When O2 on trimethylsilylated α-cristobalite SiO2(101) (2.4 OSiMe3 and 2.4 OH per nm²) (undissociated, 0.61 molecules/nm²) is calculated with ωB97M-V//r2SCAN+rVV10 (remark: not checked against measurements; one of several forms of this termination; at best metastable, as a reacted form is lower in r2SCAN+rVV10), the ΔE_ads (negative means binding) is -0.20 eV.